Computed values

Cu3Nb2 (Immm) was studied in SevenNet-0 (machine-learned potential), where its ΔH_f equals 0.12 eV/atom.
Ga5IrY (P4/mmm) was studied in GGA-PBEsol, where its lowest optical phonon frequency at Γ (imaginary shown as negative) equals 77.99 cm-1, its ρ_ab (phonon-limited, 300 K) equals 16.47 micro-ohm cm, its phonon-induced electrical resistivity in the c direction at 300 K equals 22.90 micro-ohm cm, its total EPC strength λ equals 0.403 and its electronic mean free path ℓ at 300 K equals 9.057 nm.
Within optB88-vdW, V2MoS6 (R-3) (in the MoSn2S6 lattice) is found to have an electronic density of states near the Fermi level (within about 0.2 eV) of 0.712 states/eV per atom, a spin polarisation of the electronic states near the Fermi level of 99.64 % and a largest atomic spin magnetic moment of 1.703 Bohr magnetons.
CoFeWSi (F-43m) (in the NbFeCoSi lattice) was studied in PBEsol+SOC, where its electronic density of states near the Fermi level (within about 0.2 eV) equals 0.951 states/eV per atom, its largest atomic spin magnetic moment equals 1.292 Bohr magnetons and its magnitude of the largest atomic orbital magnetic moment equals 0.066 Bohr magnetons.
Pd2HfSr (P4/mmm) was studied in r²SCAN, where its atomic volume equals 21.7 Å3/atom.
Within HSEsol, NiB2 (P63/mmc) is found to have an atomic volume of 7.7 Å3/atom.
SnGe6C (P3m1) (+2.25% [0001] uniaxial strain, lateral dimensions fixed) was studied in GGA-PBEsol, where its electronic density of states near the Fermi level (within about 0.2 eV) equals 0.275 states/eV per atom, its elastic strain energy equals 5.482 meV per atom and its longitudinal stress in uniaxial tension (+) or compression (−) equals 3.469 GPa.
Measurements on unstrained TaCr2 (C14, P63/mmc) find a density of 11.2 g/cm³. Measurements on unstrained TaCr2 (low-temperature, MgCu2 type, Fd-3m) find a = 6.961 Å. TaCr2 (Fd-3m) (-1% uniaxial strain along [111]) was studied in r²SCAN, where its lattice constant a equals 6.886 Å, its D_calc equals 11.59 g/cm3, its mean distance to the closest neighbouring atom equals 2.562 Å, its shortest Ta–X distance (X in the first shell) equals 2.837 Å, its d_max from Ta to its first coordination shell equals 2.989 Å and its average Poisson strain equals 0.340 %.